We ran HSE on C substituting for N (site 5 of 7) in Al5B2N7 in R3m (14.3% C) and found that its computed widest band gap in the vicinity of the Fermi level is 1.239 eV and its computed occupied-unoccupied gap is 0.000 eV.